Calculated properties

We ran r2SCAN + SOC on CaSn<sub>2</sub>N<sub>2</sub> (R-3m, rhombohedral) and found that its hole-band spin splitting is 0.00 meV, its linear-in-k valence-band spin-splitting parameter is 0.00 eV Å, its conduction-band spin splitting is 0.00 meV and its spin-splitting coefficient α for conduction electrons is 0.00 eV Å.
We ran r2SCAN + SOC on AgCuS (Pnma, orthorhombic) and found that its hole-band spin splitting is 0.00 meV, its linear-in-k valence-band spin-splitting parameter is 0.00 eV Å, its conduction-band spin splitting is 0.00 meV and its spin-splitting coefficient α for conduction electrons is 0.00 eV Å.